First-principles data

[r2SCAN meta-GGA] Ge1 Hf1 V1 in I4/mmm, no. 139, (112) face: surface formation energy = 2.1 J/m2
[r²SCAN+rVV10] TiMoRe2 in Fm-3m, (331) surface: surface formation energy = 3.9 J/m2
[r²SCAN+rVV10] RuNbO4 in Cmmm, (100) surface: surface formation energy = 1.1 J/m2
[r²SCAN+rVV10] Hf2 Se2 Si1 in R3̄m, no. 166, (0001) face: surface formation energy = 0.2 J/m2
[r²SCAN+rVV10] Ca1 Gd1 Mg2 in Fm3̄m, no. 225, (331) face: surface formation energy = 0.9 J/m2
[r2SCAN meta-GGA] A15 Mo₃Ir, (321) face: surface formation energy = 3.0 J/m2
[r2SCAN meta-GGA] Hf4 Mg1 N5 in I4/m, no. 87, (310) face: surface formation energy = 1.7 J/m2
[r²SCAN+rVV10] N3 Sc1 Zr2 in Immm, no. 71, (105) face: surface formation energy = 2.2 J/m2
[r²SCAN+U] Y16Mo15SbO48 in P-1, (001) surface: surface formation energy = 1.6 J/m2
[r2SCAN meta-GGA] ordered W₀.₇₅Mo₀.₂₅ in Fm3̄m, no. 225, (331) face: surface formation energy = 3.6 J/m2
[r2SCAN meta-GGA] Al1 O48 Rh7 Sr16 Ta8 in I4/m, no. 87, (101) face (remark: may be polar): surface formation energy = 1.8 J/m2
[r²SCAN+rVV10] Au1 Bi1 Pd2 in P4/mmm, no. 123, (101) face (remark: perhaps lowered by a distortion): surface formation energy = 0.9 J/m2
[r2SCAN meta-GGA] N1 Si3 Ta5 in P6₃/mcm, no. 193, (213̄1) face: surface formation energy = 2.4 J/m2
[r²SCAN+U] Mg24CdZn4Ni3O32 in I4/mmm, (100) surface: surface formation energy = 1.0 J/m2
[r²SCAN+rVV10] ordered CdGeSb₀.₅P₁.₅ in C2, no. 5, (201) face: surface formation energy = 0.7 J/m2
[r2SCAN meta-GGA] Sb3 Sn1 Ti12 in Pmmm, no. 47, (010) face: surface formation energy = 1.6 J/m2
[r2SCAN meta-GGA] Ir13 Mn4 Nd2 in R3m, no. 160, (0001) face: surface formation energy = 2.1 J/m2
[r2SCAN meta-GGA] Al1 Cu3 Se4 in I4̄2m, no. 121, (001) face: surface formation energy = 0.5 J/m2
[RPBE] Co1 Fe3 in P4/mmm, no. 123, (210) face: surface formation energy = 2.3 J/m2
[r2SCAN meta-GGA] Hf1 O32 Pd23 Sr8 in I4̄m2, no. 119, (101) face: surface formation energy = 1.5 J/m2
[r²SCAN+rVV10] Ag7 Au1 Pd4 in P1̄, no. 2, (122) face: surface formation energy = 1.4 J/m2
[r²SCAN+rVV10] As3 In5 Se3 in Cm, no. 8, (010) face: surface formation energy = 0.6 J/m2
[r2SCAN meta-GGA] LiNbO3-type ZnSnO3 in R3c, (01-15) surface (remark: may be polar): surface formation energy = 1.6 J/m2
[r2SCAN meta-GGA] Co6 Fe1 Mn1 in Amm2, no. 38, (100) face: surface formation energy = 2.4 J/m2
[r2SCAN meta-GGA] CaYCuAs2 in P63mc, (10-12) surface: surface formation energy = 1.1 J/m2
[r2SCAN meta-GGA] O4 Pt1 Sn1 in Cmmm, no. 65, (010) face: surface formation energy = 1.3 J/m2
[r2SCAN meta-GGA] Bi1 Lu1 O4 in P2/c, no. 13, (111̄) face, a different cut: surface formation energy = 1.0 J/m2
[r2SCAN meta-GGA] N5 Zr8 in C2/m, no. 12, (010) face: surface formation energy = 2.3 J/m2
[r2SCAN meta-GGA] Ir5 Rh1 V2 in P4/mmm, no. 123, (113) face: surface formation energy = 3.0 J/m2
[r²SCAN+rVV10] ZnCN₂ (zinc cyanamide) in R3̄m, no. 166, (011̄2) face: surface formation energy = 0.6 J/m2
[GGA-PBEsol] ScHf in P-6m2, (11-20) surface: surface formation energy = 1.7 J/m2
[GGA-PBEsol] MgPd2Ag in I4/mmm, (114) surface: surface formation energy = 1.4 J/m2